Computed values

compound & system & method & remark & net Bader charge of the adsorbate [e] & ΔΦ$_{ads}$ [eV] & highest harmonic wavenumber of the adsorbate [cm^-1] \\
\hline
H$_{2}$O$_{2}$ adsorbed on the Ir(111) surface with 3.1 preadsorbed acetylacetonate ligands per nm² & 1.61 nm² cell, acac: acetylacetonate & rev-vdW-DF2 & the layer has a lower arrangement that the search missed; the search may have missed a lower arrangement of the layer & -0.04 & 0.31 & 3562 \\
SiHCl$_{2}$ adsorbed on Si-terminated Mo$_{3}$Si(110) precovered with 5.9 I per nm² & 1.35 nm² of surface per periodic cell & rev-vdW-DF2 & an adsorbed state may be short-lived & -0.42 & 0.29 & 2140 \\